DFT results

[DFT-PBEsol] Ag-Cu-Al compound Ag2Cu2Al [P3m1]: density of states within about 0.4 eV of the Fermi energy = 0.274 states/eV per atom